We ran r2SCAN on BiPdSbO₆ (space group P3̄1c, No. 163) and found that its rms atomic displacement of bismuth per Cartesian direction at 0 K is 0.032 Å, its rms atomic displacement of palladium per Cartesian direction at 0 K is 0.030 Å, its rms atomic displacement of antimony per Cartesian direction at 0 K is 0.030 Å and its rms atomic displacement of oxygen per Cartesian direction at 0 K is 0.056 Å.

We ran r2SCAN on EuSn (space group Cmcm, No. 63) and found that its rms atomic displacement of europium per Cartesian direction at 0 K is 0.040 Å and its rms atomic displacement of tin per Cartesian direction at 0 K is 0.041 Å.

When VP₂O₇ (space group Fdd2, No. 43) is calculated with r2SCAN+U, the rms atomic displacement of vanadium per Cartesian direction at 0 K is 0.042 Å, the rms atomic displacement of phosphorus per Cartesian direction at 0 K is 0.041 Å and the rms atomic displacement of oxygen per Cartesian direction at 0 K is 0.062 Å.

When MgCoF₄ (space group I4₁md, No. 109) is calculated with r2SCAN+U, the rms atomic displacement of magnesium per Cartesian direction at 0 K is 0.050 Å, the rms atomic displacement of cobalt per Cartesian direction at 0 K is 0.041 Å and the rms atomic displacement of fluorine per Cartesian direction at 0 K is 0.061 Å.

We ran r2SCAN+rVV10 on ordered Mg₀.₄Cd₀.₆Se (space group I4̄m2, No. 119) and found that its rms atomic displacement of magnesium per Cartesian direction at 0 K is 0.061 Å, its rms atomic displacement of cadmium per Cartesian direction at 0 K is 0.047 Å and its rms atomic displacement of selenium per Cartesian direction at 0 K is 0.046 Å.

When Ba₂YAg₅S₆ (space group C2/m, No. 12) is calculated with r2SCAN, the rms atomic displacement of silver per Cartesian direction at 0 K is 0.051 Å, the rms atomic displacement of barium per Cartesian direction at 0 K is 0.040 Å, the rms atomic displacement of yttrium per Cartesian direction at 0 K is 0.041 Å and the rms atomic displacement of sulfur per Cartesian direction at 0 K is 0.054 Å.

When SrHgO₂ (space group R3̄m, No. 166) is calculated with r2SCAN, the rms atomic displacement of strontium per Cartesian direction at 0 K is 0.042 Å, the rms atomic displacement of mercury per Cartesian direction at 0 K is 0.038 Å and the rms atomic displacement of oxygen per Cartesian direction at 0 K is 0.062 Å.

We ran r2SCAN on Sr₂RhIrO₈ (space group P1̄, No. 2) and found that its rms atomic displacement of strontium per Cartesian direction at 0 K is 0.041 Å, its rms atomic displacement of rhodium per Cartesian direction at 0 K is 0.032 Å, its rms atomic displacement of iridium per Cartesian direction at 0 K is 0.028 Å and its rms atomic displacement of oxygen per Cartesian direction at 0 K is 0.059 Å.

We ran r2SCAN+U on Ba₂MnTaO₆ (space group I4/mmm, No. 139) and found that its rms atomic displacement of barium per Cartesian direction at 0 K is 0.034 Å, its rms atomic displacement of manganese per Cartesian direction at 0 K is 0.038 Å, its rms atomic displacement of tantalum per Cartesian direction at 0 K is 0.026 Å and its rms atomic displacement of oxygen per Cartesian direction at 0 K is 0.057 Å.

When Ca₃(BO₃)As (space group P6₃/mmc, No. 194) is calculated with r2SCAN, the rms atomic displacement of calcium per Cartesian direction at 0 K is 0.050 Å, the rms atomic displacement of boron per Cartesian direction at 0 K is 0.052 Å, the rms atomic displacement of arsenic per Cartesian direction at 0 K is 0.044 Å and the rms atomic displacement of oxygen per Cartesian direction at 0 K is 0.060 Å.

When NZP-type SrZr₄(PO₄)₆ is calculated with r2SCAN, the rms atomic displacement of strontium per Cartesian direction at 0 K is 0.057 Å, the rms atomic displacement of zirconium per Cartesian direction at 0 K is 0.034 Å, the rms atomic displacement of phosphorus per Cartesian direction at 0 K is 0.040 Å and the rms atomic displacement of oxygen per Cartesian direction at 0 K is 0.063 Å.

When LaCoIn₅ (space group P4/mmm, No. 123) is calculated with r2SCAN, the rms atomic displacement of lanthanum per Cartesian direction at 0 K is 0.034 Å, the rms atomic displacement of cobalt per Cartesian direction at 0 K is 0.045 Å and the rms atomic displacement of indium per Cartesian direction at 0 K is 0.042 Å.

We ran r2SCAN+U on Mn₃(PO₄)₂ (space group P2₁/c, No. 14) and found that its rms atomic displacement of manganese per Cartesian direction at 0 K is 0.047 Å, its rms atomic displacement of phosphorus per Cartesian direction at 0 K is 0.041 Å and its rms atomic displacement of oxygen per Cartesian direction at 0 K is 0.059 Å.

When SrPd2P2 (space group I4/mmm) is calculated with r2SCAN, the rms atomic displacement of strontium per Cartesian direction at 0 K is 0.040 Å, the rms atomic displacement of palladium per Cartesian direction at 0 K is 0.045 Å and the rms atomic displacement of phosphorus per Cartesian direction at 0 K is 0.049 Å.

We ran r2SCAN+U on Y₂MnCrO₆ (space group P2₁/c, No. 14) and found that its rms atomic displacement of yttrium per Cartesian direction at 0 K is 0.035 Å, its rms atomic displacement of manganese per Cartesian direction at 0 K is 0.036 Å, its rms atomic displacement of chromium per Cartesian direction at 0 K is 0.035 Å and its rms atomic displacement of oxygen per Cartesian direction at 0 K is 0.054 Å.

When eta-Nb₃Fe₃N is calculated with r2SCAN, the rms atomic displacement of niobium per Cartesian direction at 0 K is 0.034 Å, the rms atomic displacement of iron per Cartesian direction at 0 K is 0.039 Å and the rms atomic displacement of nitrogen per Cartesian direction at 0 K is 0.050 Å.

We ran r2SCAN on Cu₂ZnTiS₄ (space group I4̄2m, No. 121) and found that its rms atomic displacement of copper per Cartesian direction at 0 K is 0.054 Å, its rms atomic displacement of zinc per Cartesian direction at 0 K is 0.050 Å, its rms atomic displacement of titanium per Cartesian direction at 0 K is 0.046 Å and its rms atomic displacement of sulfur per Cartesian direction at 0 K is 0.052 Å.

We ran r2SCAN on ZrSi2 (space group Pnma) and found that its rms atomic displacement of zirconium per Cartesian direction at 0 K is 0.033 Å and its rms atomic displacement of silicon per Cartesian direction at 0 K is 0.048 Å.

We ran r2SCAN on monoclinic Ta₆S and found that its rms atomic displacement of tantalum per Cartesian direction at 0 K is 0.028 Å and its rms atomic displacement of sulfur per Cartesian direction at 0 K is 0.043 Å.

We ran r2SCAN on Ba₂ZnB₆O₁₂ (space group P1̄, No. 2) and found that its rms atomic displacement of barium per Cartesian direction at 0 K is 0.039 Å, its rms atomic displacement of zinc per Cartesian direction at 0 K is 0.046 Å, its rms atomic displacement of boron per Cartesian direction at 0 K is 0.057 Å and its rms atomic displacement of oxygen per Cartesian direction at 0 K is 0.063 Å.

We ran r2SCAN on Ba₂YAlO₅ (space group P2₁/c, No. 14) and found that its rms atomic displacement of barium per Cartesian direction at 0 K is 0.038 Å, its rms atomic displacement of yttrium per Cartesian direction at 0 K is 0.035 Å, its rms atomic displacement of aluminum per Cartesian direction at 0 K is 0.043 Å and its rms atomic displacement of oxygen per Cartesian direction at 0 K is 0.063 Å.

We ran r2SCAN+rVV10 on Ba₄BiSbO (space group I4mm, No. 107) and found that its rms atomic displacement of barium per Cartesian direction at 0 K is 0.043 Å, its rms atomic displacement of bismuth per Cartesian direction at 0 K is 0.038 Å, its rms atomic displacement of antimony per Cartesian direction at 0 K is 0.042 Å and its rms atomic displacement of oxygen per Cartesian direction at 0 K is 0.068 Å.

When RbC₂O₂ (space group C2/m, No. 12) is calculated with r2SCAN, the rms atomic displacement of rubidium per Cartesian direction at 0 K is 0.055 Å, the rms atomic displacement of carbon per Cartesian direction at 0 K is 0.064 Å and the rms atomic displacement of oxygen per Cartesian direction at 0 K is 0.076 Å.

We ran r2SCAN on pseudowollastonite-type BaGeO₃ (space group C2/c, No. 15) and found that its rms atomic displacement of barium per Cartesian direction at 0 K is 0.038 Å, its rms atomic displacement of germanium per Cartesian direction at 0 K is 0.038 Å and its rms atomic displacement of oxygen per Cartesian direction at 0 K is 0.063 Å.

We ran r2SCAN on AuP (space group Imma, No. 74) and found that its rms atomic displacement of gold per Cartesian direction at 0 K is 0.039 Å and its rms atomic displacement of phosphorus per Cartesian direction at 0 K is 0.046 Å.

We ran r2SCAN on BiIn₂TaO₈ (space group Cmmm, No. 65) and found that its rms atomic displacement of bismuth per Cartesian direction at 0 K is 0.028 Å, its rms atomic displacement of indium per Cartesian direction at 0 K is 0.032 Å, its rms atomic displacement of tantalum per Cartesian direction at 0 K is 0.030 Å and its rms atomic displacement of oxygen per Cartesian direction at 0 K is 0.057 Å.

We ran r2SCAN+rVV10 on C₄H₆O₆Zn (space group P2₁/c, No. 14) and found that its rms atomic displacement of zinc per Cartesian direction at 0 K is 0.048 Å, its rms atomic displacement of hydrogen per Cartesian direction at 0 K is 0.131 Å, its rms atomic displacement of carbon per Cartesian direction at 0 K is 0.060 Å and its rms atomic displacement of oxygen per Cartesian direction at 0 K is 0.066 Å.

When Cu₄TiTe₄ (space group I4̄2m, No. 121) is calculated with r2SCAN, the rms atomic displacement of copper per Cartesian direction at 0 K is 0.050 Å, the rms atomic displacement of titanium per Cartesian direction at 0 K is 0.042 Å and the rms atomic displacement of tellurium per Cartesian direction at 0 K is 0.038 Å.

When NbS4 (space group C2/c) is calculated with r2SCAN+rVV10, the rms atomic displacement of niobium per Cartesian direction at 0 K is 0.038 Å and the rms atomic displacement of sulfur per Cartesian direction at 0 K is 0.056 Å.

We ran r2SCAN on LiMnSb (space group P4/nmm) and found that its rms atomic displacement of lithium per Cartesian direction at 0 K is 0.097 Å, its rms atomic displacement of manganese per Cartesian direction at 0 K is 0.050 Å and its rms atomic displacement of antimony per Cartesian direction at 0 K is 0.040 Å.

When alpha-HgI2 (space group P42/nmc) is calculated with r2SCAN+rVV10, the rms atomic displacement of mercury per Cartesian direction at 0 K is 0.050 Å and the rms atomic displacement of iodine per Cartesian direction at 0 K is 0.053 Å.

We ran r2SCAN on RbH₂PO₂ (space group Pnma, No. 62) and found that its rms atomic displacement of rubidium per Cartesian direction at 0 K is 0.057 Å, its rms atomic displacement of hydrogen per Cartesian direction at 0 K is 0.168 Å, its rms atomic displacement of phosphorus per Cartesian direction at 0 K is 0.068 Å and its rms atomic displacement of oxygen per Cartesian direction at 0 K is 0.085 Å.